Simulation summary

| compound | space group | system | functional | remark | result | observed |
|---|---|---|---|---|---|---|
| a-InGaZnO$_{4}$ at a low density of 5.24 g/cm³ | - | O atom (neighbours Zn at 1.94 Å (which has 4 O), Zn at 2.05 Å (4 O), In at 2.11 Å (4 O), In at 2.41 Å (6 O)), melt-quench model no. 4, without defects | HSE06 ΔSCF on r2SCAN geometries | not checked against measurements; a learned potential made the glass | oxygen 1s core-level binding energy minus its mean value in the film without defects 0.12 eV | - |
| the gas-phase dissociation SiEt2Cl2⁻ → SiEt2Cl⁻ + Cl | - | - | ωB97M-V//ωB97X-D3(BJ) | not checked against measurements; the ion is at best metastable | fragmentation energy at 0 K 3.23 eV | - |
| adsorbed cyclo-CCHCHCHCHCH on the (321) surface of molybdenum | - | - | rev-vdW-DF2 | - | Bader charge on the adsorbate (net) -1.43 e; ΔΦ upon adsorption (1 adsorbate per 1.11 nm²) -0.41 eV; highest harmonic vibrational frequency of the adsorbate 3076 cm-1 | - |
| amorphous In-Ga-Zn oxide (In:Ga:Zn = 10:1:1) | - | O atom (bonded to 2 In, 1 Ga and 1 Zn; 3.91 Å from the defect) at interstitial H (charge +1; as a hydroxyl; nearest metals In at 2.5 Å, In at 2.7 Å, Ga at 2.7 Å, In at 2.8 Å and In at 2.9 Å) | LAK on r2SCAN geometries | such values missed their lab check; a learned potential made the glass; includes a lasting rearrangement of the glass | C_Q (e²qQ/h) of ¹⁷O 2.05 MHz | - |
| loss of one F atom from adsorbed SiHF to the surface, forming SiH* and F*, on Si-terminated NbSi$_{2}$(10-12) | - | - | harmonic transition-state theory on rev-vdW-DF2 | this method missed its lab check on barriers; the surface itself rearranges | log10(k$_{f}$/s⁻¹) at 200 °C 5.5; log10(k$_{f}$/s⁻¹) at 300 °C 6.8; log10(k$_{f}$/s⁻¹) at 400 °C 7.7; log10(k$_{rev}$/s⁻¹) at 300 °C, per site at unit coverages 6.1 | - |
| single gas-phase pair of neutral F and Ge atoms | - | lowest state identified, atoms colliding head-on, vs. initial relative kinetic energy | scalar-relativistic PBE0 | not checked against measurements | minimum interatomic separation R$_{min}$ in a collision at 1 eV 1.307 Å; minimum interatomic separation R$_{min}$ in a collision at 3 eV 1.266 Å; minimum interatomic separation R$_{min}$ in a collision at 10 eV 1.170 Å; minimum interatomic separation R$_{min}$ in a collision at 30 eV 1.029 Å; minimum interatomic separation R$_{min}$ in a collision at 100 eV 0.830 Å; minimum interatomic separation R$_{min}$ in a collision at 300 eV 0.615 Å | - |
| the Σ59 (7-13)[11-2] symmetric tilt grain boundary in fluorite CoSi2 | - | - | DFT (PBEsol) | not checked against measurements; may include another fault beside the boundary; a lower structure may exist | GBE (grain boundary energy) 1.113 J/m^2 | - |
| 4H-SiC | P63mc | Mg on C's site, 4H polytype, quasi-cubic (k) C site, neutral, Mg relaxed off the site, like an interstitial beside a vacancy, 1e20 defects/cm³ | r2SCAN + T-matrix and Boltzmann transport | this method missed its lab check | mean defect-induced phonon scattering rate at 2 THz 0.62 ns⁻¹; mean defect-induced phonon scattering rate at 3 THz 3.9 ns⁻¹; mean defect-induced phonon scattering rate at 4 THz 18 ns⁻¹; mean defect-induced phonon scattering rate at 6 THz 270 ns⁻¹; mean defect-induced phonon scattering rate at 8 THz 240 ns⁻¹; mean defect-induced phonon scattering rate at 12 THz 220 ns⁻¹ | - |
| aqueous conversion of [Fe(NH3)3(H2O)3]²⁺ (octahedral, quintet) to [Fe(NH3)3(H2O)2]²⁺ (trigonal bipyramidal, quintet) | - | balanced with H2O(l) | r2SCAN-D4/SMD//B3LYP-D4 with no outer waters | not checked against measurements | standard free energy change ΔG° at 25 °C 8.7 kJ mol⁻¹ | - |
| intact O$_{2}$ molecule in the interstitial space of amorphous In–Ga–Zn oxide (In/Ga/Zn = 3/2/1) | - | site beside a cavity, triplet O$_{2}$ when q = 0, no metal–O bond at either end | HSE06 hybrid DFT | a learned potential made the glass; not checked against measurements, and a related check on crystals missed; one site in one model | effective U parameter (correlation energy) 0.18 eV | - |
| scission of CH$_{3}$Cl* into CH$_{3}$* and Cl* on the (100) face of the δ phase of Ni$_{2}$Si terminated by Ni (axes b < a < c) | - | - | rev-vdW-DF2 | not checked against measurements | reaction energy at infinite separation of the adsorbed species -1.08 eV | - |
| dried amorphous SiO2, with strained, exposed Si and 1.4 free OH per nm² | - | SnCl4 adsorbed, 1.45 nm² cell | transition-state theory on r2SCAN+rVV10 | not checked against measurements; one patch of a glass that a learned potential made; the slab has a lower form | Arrhenius activation energy of molecular desorption at 250 °C 0.78 eV; log10 of the prefactor of molecular desorption in s⁻¹ at 250 °C 16.9; lg(k$_{des}$/s⁻¹), molecular desorption, T = 150 °C 7.6; lg(k$_{des}$/s⁻¹), molecular desorption, T = 250 °C 9.4; lg(k$_{des}$/s⁻¹), molecular desorption, T = 350 °C 10.6; lg(k$_{des}$/s⁻¹), molecular desorption, T = 450 °C 11.4 | - |
| Al$_{0.67}$Sc$_{0.33}$N in the NaCl (B1) structure containing 12.5% yttrium on the metal sites | - | unstressed, disorder represented by a single Al$_{26}$Sc$_{16}$Y$_{6}$N$_{48}$ quasirandom cell | DFT-LDA | the same calculation in r2SCAN+rVV10 missed its lab check | ΔE relative to wurtzite 47.0 meV per formula unit | - |
| oxygen interstitial in an amorphous Al$_{2}$O$_{3}$ capacitor stack with Ru(0001) electrodes | - | in the electrode, 3.5 Å from interface 1, 10.5×10¹³ cm⁻² | LAK | one site in one model | atoms-in-molecules (AIM) net charge on the oxygen atom -1.02 e | - |
| an adatom of Ni on free-standing monolayer 2H-WSe2 | - | - | r2SCAN+rVV10 | a further charge may be stable | ground-state charge for electron chemical potential at midgap 0.00 e | - |
| RuCl4 adsorbed on Ru(0001) | - | - | r2SCAN+rVV10//rev-vdW-DF2 | the same calculation in rev-vdW-DF2 missed its lab check; may be bound too weakly, as this method favours another spin | adsorption energy, with more negative values meaning stronger binding -6.74 eV; formation energy w.r.t. Ru(s) + HCl(g) + H$_{2}$(g) -4.88 eV | - |
| Rh | Fm-3m, no. 225 | uniaxial tension along [100] superimposed on a constant hydrostatic pressure of 4 GPa, other stress components relaxed, stress and strain relative to the hydrostatic state | r2SCAN meta-GGA | run without spin, though a magnetic state lies lower at the highest stress | effective elastic modulus of the slowest sound wave at tensile strain ε = 10% 81.3 GPa | - |
| Ba-doped SrTiO$_{3}$ perovskite (1 Ba replacing Sr per 4 f.u.) | - | (110) film, 0% epitaxial strain, Pm phase, pseudocubic setting a ≤ b | DFT-LDA | the same calculation in r2SCAN+rVV10 missed its lab check; for one orientation of the dopants; the cell is polar, so this may be a frozen ferroelectric's response; its symmetry isn't settled; r2SCAN+rVV10 missed a lab check of how strain shifts anatase's soft mode; omits the quantum motion that keeps real SrTiO3 non-polar | wavenumber of the soft transverse optical phonon polarised along a 65 cm-1; b-axis soft-mode frequency 65 cm-1; frequency of the c-polarised soft phonon 65 cm-1; ratio of the soft-mode dielectric strength to the ionic permittivity along a 0.11; fraction of the b-axis ionic permittivity due to the soft mode 0.11; Δε$_{soft}$/ε$_{ion}$ along c 0.87 | - |
| gas-phase reaction MoEt6 → MoHEt5 + C2H4 | - | - | PBE0-D3(BJ) | not checked against measurements | one-step enthalpic barrier at 298 K 91.8 kJ mol⁻¹; ΔS^‡ for one step at 298 K, 1 bar 3 J/(mol K) | - |
| reaction Al(C2H5)2(Cp)* → Al(C2H5)(Cp)* + C2H5* on Al/Ir-terminated IrAl(110) | - | - | harmonic transition-state theory on RPBE//rev-vdW-DF2 | - | log10(k$_{f}$/s⁻¹) at 200 °C 9.5; log10(k$_{f}$/s⁻¹) at 300 °C 10.2; log10(k$_{f}$/s⁻¹) at 400 °C 10.7; log10(k$_{rev}$/s⁻¹) at 300 °C, per site at unit coverages 4.7; log10 of the reaction probability per incident gas molecule at 300 °C -1.3 | - |
| bare (110) face of tungsten | - | reaction Hf(OtBu)4 → Hf(OtBu)3* + OtBu* (Hf(OtBu)4 = tetrakis(tert-butoxo)hafnium) at a full inhibitor layer of butylphosphonic acid (bound by BuPO3H2 → PC4H10O3* + ½ H2; 5.4 per nm²), 1.48 nm² periodic slab, gas held at 10 Pa | transition-state theory on optB88-vdW//r2SCAN+rVV10 | not checked against measurements; a structure isn't fully relaxed; a surface atom is drawn up, over an unknown barrier; from a constrained structure, not a true saddle; the final products' energy is unknown; the top may be a constrained point on the way into the layer; with estimated vibrations | lg(r$_{net}$ / s⁻¹) per site, competing pathways excluded, T = 150 °C -103.9; lg(r$_{net}$ / s⁻¹) per site, competing pathways excluded, T = 250 °C -85.5; lg(r$_{net}$ / s⁻¹) per site, competing pathways excluded, T = 350 °C -72.9 | - |
| bare Co(0001) | - | C atom (in C3H7ClSi; bonded to 2 H and 2 C) of reacted Si(nPr)Cl3 (split into C3H7ClSi (on Co) and 2 × Cl (on Co)), coverage 1.19 per nm² | r2SCAN ΔSCF on r2SCAN+rVV10 geometries | not checked against measurements; other products may be lower; the hole is probably overscreened in this small cell; a charge-transfer final state, so the main line may lie higher | core-level C 1s binding-energy shift (relative to C bonded to 2 H and 2 C in gaseous Si(nPr)Cl3, after adding the adsorbate-free surface's work function) -1.27 eV; final-state (screening) part of the C 1s shift (relative to C bonded to 2 H and 2 C in gaseous Si(nPr)Cl3, after adding the adsorbate-free surface's work function) -1.54 eV | - |
| Ru$_{2}$Al$_{3}$ | I4/mmm, no. 139 | copper-on-aluminum substitution ($\mathrm{Cu_{Al}}$), Al 2a site | RPBE + defect scattering theory | not checked against measurements | direction-averaged residual resistivity per atomic percent in the dilute limit 28.1 μΩ cm per at.% | - |
| unsupported orthorhombic TiO$_{2}$(110) film (α-PbO$_{2}$ type, Pbcn, 3 cation layers) | - | 4.5 x 5.5 x 4.9 Å reference cell for hkl, uncovered surfaces | r2SCAN+rVV10 | the same calculation in HSE06 missed its lab check; the k-mesh can miss a band edge | ionization energy (IE) from the bulk VBM to the mean vacuum level of the two faces 7.51 eV | - |
| ZrSi$_{2}$(011) surface | Cmcm, no. 63 | outer planes as cut: Si/Si/Zr/Si2 at depths of 0.0/0.4/0.6/1.1 Å, axes: 3.7 × 14.8 × 3.7 Å | optB88-vdW//rev-vdW-DF2 | not checked against measurements; the surface reconstructs far from this termination | work function 4.51 eV | ZrSi2 (Cmcm): work function = 3.8 eV (298 K) |
| Pt(PF$_{3}$)* → Pt* + PF$_{3}$* on the Si-terminated PtSi(011) surface (b < a < c) | - | - | RPBE//rev-vdW-DF2 | the top lies below the separated reactants or products | transition-state energy relative to the adsorbed reactant 1.90 eV | - |
| Si$_{0.5}$Ge$_{0.5}$(100)-(2×1) with H-capped dimers (one H per dimer atom) and adsorbed HCOOH | - | 0.82 intact molecules per nm² | ωB97M-V//r2SCAN+rVV10 | not checked against measurements; one random arrangement of the alloy; at best metastable, as a reacted form is lower in r2SCAN+rVV10 | E$_{ad}$ (negative values indicate attraction to the surface) -0.37 eV | - |
| reaction TaN* → Ta* + N* on N-terminated ε-TaN(10-11) | - | - | rev-vdW-DF2 | the barrier may be far too high, as the path may not begin at the reactant's lowest pose | Ta–N distance in the transition state, breaking bond 3.26 Å; absolute value of the transition-state imaginary frequency, frozen slab 37 cm-1; total net Bader charge of the adsorbed species in the TS geometry -0.49 e; zero-point energy contribution to the forward activation barrier -0.03 eV | - |
| bare (111) face of copper | - | reaction Ru(tmm)(CO)3 → Ru(tmm)(CO)2* + CO* (Ru(tmm)(CO)3 = tricarbonyl(trimethylenemethane)ruthenium) at a full inhibitor layer of acetylacetone (enol) (bound by Hacac → C5H7O2* + ½ H2; 2.7 per nm²), A = 1.48 nm² per cell | r2SCAN+rVV10 | the inhibitors move aside, over an unknown barrier | Ru–C distance of the forming or breaking bond in the activated complex 2.48 Å; Ru–Cu distance of the forming or breaking bond in the activated complex 2.80 Å; C–Cu distance of the forming or breaking bond in the activated complex 1.91 Å | - |
| the gas-phase reaction Zr(NEtMe)4 + NH3 → Zr(NH2)(NEtMe)3 + HNEtMe | - | - | r2SCAN-D4//PBE0-D3(BJ) | not checked against measurements | reaction enthalpy at 298 K 1.6 kJ mol⁻¹ | - |
| CH$_{3}$NC(CH$_{3}$)NCH$_{2}$_ads on iridium (111) | - | - | rev-vdW-DF2 | this method missed its lab check on binding energies | Gibbs adsorption energy within the harmonic approximation at 200 °C and 10 Pa -1.77 eV; Gibbs adsorption energy within the harmonic approximation at 300 °C and 10 Pa -1.46 eV; Gibbs adsorption energy within the harmonic approximation at 400 °C and 10 Pa -1.16 eV | - |
| interstitial H near the orthorhombic Hf$_{0.5}$Zr$_{0.5}$O$_{2}$(100)/amorphous SiO$_{2}$ interface | - | 2.8 Å inside a-SiO$_{2}$ from interface 2, coordinated by 1 O (q = +1) or by 1 Si and 1 Zr (q = -1) | TASK | one site in one model; its depth differs with its charge; the same calculation in HSE06 missed its lab check | effective correlation energy U (negative for negative-U behavior), charge state 0 -2.22 eV | - |